Computed values

HSE06 + a hydrogenic model with r2SCAN's band mass predicts that substitutional Sb in t-tellurium (remark: an unsure finite-size correction; spin-orbit coupling matters here, and is left out; this method missed its lab check) has a (-1/0) CTL below the CBM of 0.61 eV.

r²SCAN gives an O atom (bonded to 1 In, 1 Ga and 1 Zn; to 2 In, 1 Ga and 1 Zn without the defect; 3.19 Å from the defect) at an O vacancy (charge +2; the missing O was bonded to 2 In and 2 Ga; nearest metals Ga at 2.4 Å, In at 2.5 Å, Ga at 2.6 Å, In at 2.9 Å and In at 3.6 Å) in amorphous In-Ga-Zn oxide (In:Ga:Zn = 2:3:1) (remark: not checked against measurements; a learned potential made the glass; without the cell's charged background, about 0.2 eV higher per unit of positive charge; with the core hole its sign may differ) an O 1s binding energy shift without final-state effects, relative to the O average in the defect-free film of -0.53 eV and an initial-state chemical shift of the O 1s XPS binding energy from the same atom's defect-free value of 0.13 eV.

HSE predicts that Ir incorporated on the Al sublattice in Al₂SbAs in P-4m2 (ordered phase of the alloy) has a zero-phonon line energy E_ZPL for capture of an electron by the defect with charge +1 of 1.06 eV, a d_FC (electron capture, initial charge state +1) of 0.18 eV, a mean phonon energy ħω for electron capture at q = +1 of 26 meV, a lower bound to the Huang-Rhys S factor for electron capture at a centre in charge state +1 of 6.9, a classical energy barrier to non-radiative electron capture by the defect in charge state +1 of 1.09 eV and a vertical emission energy for radiative electron capture by the +1 state of 0.88 eV.

harmonic transition-state theory on optB88-vdW//rev-vdW-DF2 gives RuO₂* → RuO* + O* on Al/Ru-terminated RuAl(110) (remark: the same calculation in rev-vdW-DF2 missed its lab check on barriers) a log10(k_f/s⁻¹) at 200 °C of 9.9, a log10(k_f/s⁻¹) at 300 °C of 10.5, a log10(k_f/s⁻¹) at 400 °C of 10.9, a log10 k_b (s⁻¹ per site, unit coverages) at 300 °C of 8.5 and a log10 of the reactive sticking coefficient at 300 °C of 0.0.

PBE0-D3(BJ) on r2SCAN+rVV10 geometries predicts that the reaction P-O + HCl → P-Cl + H-O of one molecule with one P-O bond in amorphous Si₂₈B₆P₄O₇₅ (BPSG, 3 B : 2 P : 14 Si) (at one 1.56 Å bond between the attacked P (bonded to 4 O) and the leaving O (bonded to 1 P and 1 Si, bond angle 134°), selected for its low transition state) (remark: not checked against measurements; the glass is a bond-switching model) has a ΔE(free molecule + empty glass → pre-reaction complex) of 0.18 eV.

GGA-PBEsol predicts that a pair made of an O interstitial and the Lu vacancy in lutetium monosilicide (LuSi) in Cmcm (remark: not checked against measurements; probably only metastable against splitting into two defects) has a formation energy relative to the most stable O site in the extreme Lu-rich limit, where a native defect has zero formation energy of 5.73 eV, a formation energy relative to the most stable O site in the extreme Si-rich limit, where a native defect has zero formation energy of 1.25 eV and a defect formation energy relative to the lowest-energy O site, with chemical potentials halfway between their extremes of 3.02 eV.

RPBE//r2SCAN+rVV10 predicts that the removal of one surface atom as WF(g) on initially bare W(100), after adsorbing 7.5 F per nm² (0.80 nm² cell) (remark: not checked against measurements; an upper bound; r2SCAN+rVV10's magnetism here may be an artefact) has an energy required for removal at the least strongly held site found, any ligands being taken from the surface of 7.37 eV.

LC-ωPBE-D3(BJ)/SMD//B3LYP-D4 gives Si–Si bond scission by HF₂⁻ in water for the silicon model cluster Si(OH)₃–SiH₂F (extra explicit waters: 3, etchant: 1 M, mechanism: associative) (remark: this method missed its lab check) a Gibbs free energy of activation ΔG‡ at 25 °C for the greatest climb from the reactants or any previously reached minimum of 80.0 kJ/mol and a log10 of the Eyring rate constant per bond (s⁻¹) at 25 °C and 1 M etchant of -1.2.

r2SCAN on HSE06 geometries predicts that B on Si's site next to Ti on Hf's site in HfSiO4 in I41/amd (charge 0, spin 1/2, about Cs symmetry, nucleus: Ti with 8 O at 1.98 to 2.28 Å, part of the defect, 2.03 Å from the atom with the most spin) (remark: transition-metal guests' couplings missed their lab check; a lower, rearranged state exists; much of the isotropic part may be the PAW potential's error; the orbital term is left out, and may be large; in a test radical the isotropic part was over 25% off the all-electron value) has an isotropic HFCC of titanium-47 of 5.72 MHz.

r2SCAN+rVV10 gives the etch step *ZrCl + HCl(g) → *ZrCl-Cl + H (on 1 O), where Cl is shared with Zr (HCl splitting its H-Cl bond; once the site has reacted with 1 HCl) on clean (001) face of ZrO₂ in the monoclinic phase (1.07 nm² slab model) (remark: not checked against measurements; no saddle was found; the surface is metastable, as it has a lower form) a kinetic barrier from the starting point of the reaction pathway of 0.00 eV.

GGA-PBEsol predicts that one Sn adatom at the triangular-microfaceted B step of the Hf(0001) surface (remark: the same calculation in r2SCAN+rVV10 missed its lab check on metal adatoms) has a step-foot adsorption energy, E_ads = E(slab+atom) − E(slab) − E(atom) of -5.098 eV.

ωB97M-V//ωB97X-D3(BJ) predicts that the homogeneous gas-phase reaction of the Hf(N(CH₃)₂)4 precursor with Si₂H₆ (silylated product Hf(N(CH₃)₂)3(SiH₃), byproduct SiH₃N(CH₃)₂) has a quantum tunnelling correction factor at 100 °C from the Eckart model for the highest transition state of 1, a quantum tunnelling correction factor at 200 °C from the Eckart model for the highest transition state of 1, a quantum tunnelling correction factor at 300 °C from the Eckart model for the highest transition state of 1 and a quantum tunnelling correction factor at 400 °C from the Eckart model for the highest transition state of 1.